RTP (RTP), rubidium vacancy defect, site 4a at 0.11 0.19 0, in the growth that favours it most by r²SCAN with HSE06 band edges (remark: further charges may be stable) => defect formation energy at the valence band maximum (q = +1) 0.55 eV, defect formation energy at the valence band maximum (q = -1) 2.84 eV
2H-molybdenum(IV) sulfide (space group P6_3/mmc), copper in an interstitial position, in the growth that favours it most by r²SCAN+rVV10 with HSE06 band edges => defect formation energy at the valence band maximum (q = +1) 0.16 eV, defect formation energy at the valence band maximum (q = 0) 1.54 eV, defect formation energy at the valence band maximum (q = -1) 3.24 eV
Ag3AsS4 (space group I-42m), Ag vacancy, site 2a at 0 0 0, in the growth that favours it most by r²SCAN with HSE06 band edges => defect formation energy at the valence band maximum (q = 0) 1.10 eV, defect formation energy at the valence band maximum (q = -1) 1.19 eV
theta-Al2O3 (space group C2/m), C on O's site, site 4i at 0.5 0 0.76, in the growth that favours it most by r²SCAN with HSE06 band edges (remark: further charges may be stable) => defect formation energy at the valence band maximum (q = -2) 13.72 eV
MgSb2O4 (space group P42/mbc), O vacancy, site 8h at 0.13 0.4 0, in the growth that favours it most by r²SCAN with HSE06 band edges (remark: further charges may be stable) => defect formation energy at the valence band maximum (q = +2) -1.73 eV, defect formation energy at the valence band maximum (q = +1) 0.17 eV, defect formation energy at the valence band maximum (q = 0) 2.08 eV
RbMoO3(IO3) (rubidium molybdenyl iodate) (space group Pna2_1), oxygen vacancy defect, site 4a at 0.06 0.52 0.97, in equilibrium with the phases into which the crystal would decompose by r²SCAN with HSE06 band edges (remark: further charges may be stable) => defect formation energy at the valence band maximum (q = +2) -2.61 eV, defect formation energy at the valence band maximum (q = +1) 0.01 eV
Zn3BeO4 (space group Pmn21), N on O's site, site 4b at 0.22 0.68 0.6, in the growth that favours it most by r²SCAN with HSE06 band edges => defect formation energy at the valence band maximum (q = +3) 1.99 eV, defect formation energy at the valence band maximum (q = +2) 1.73 eV, defect formation energy at the valence band maximum (q = +1) 1.82 eV, defect formation energy at the valence band maximum (q = 0) 2.68 eV, defect formation energy at the valence band maximum (q = -1) 4.51 eV
Dy3AgGeS7 (space group P6_3), silver vacancy defect, in the growth that favours it most by r²SCAN with HSE06 band edges => defect formation energy at the valence band maximum (q = +1) -0.21 eV, defect formation energy at the valence band maximum (q = 0) 0.19 eV, defect formation energy at the valence band maximum (q = -1) 1.04 eV
KTaS5 (space group P21/c), interstitial H, in the growth that favours it most by r²SCAN with HSE06 band edges => defect formation energy at the valence band maximum (q = +1) 0.19 eV, defect formation energy at the valence band maximum (q = 0) 1.42 eV, defect formation energy at the valence band maximum (q = -1) 2.38 eV
Mg4CdS5 (space group I-4m2), chromium incorporated on the magnesium sublattice, site 4e at 0 0 0.4, in the growth that favours it most by r²SCAN with HSE06 band edges => defect formation energy at the valence band maximum (q = +2) -1.25 eV, defect formation energy at the valence band maximum (q = +1) -0.64 eV, defect formation energy at the valence band maximum (q = 0) 0.95 eV, defect formation energy at the valence band maximum (q = -1) 4.03 eV
BiAsSe3 (space group R3m), arsenic vacancy defect, in the growth that favours it most by r²SCAN+rVV10 with HSE06 band edges (remark: further charges may be stable) => defect formation energy at the valence band maximum (q = +3) -0.41 eV, defect formation energy at the valence band maximum (q = +1) 0.03 eV, defect formation energy at the valence band maximum (q = -1) 0.94 eV, defect formation energy at the valence band maximum (q = -3) 1.16 eV
AgZn2GaO4 (space group I-42m), Ni on Zn's site, in equilibrium with the phases into which the crystal would decompose by r²SCAN with HSE06 band edges (remark: further charges may be stable) => defect formation energy at the valence band maximum (q = +1) 0.03 eV, defect formation energy at the valence band maximum (q = 0) 0.89 eV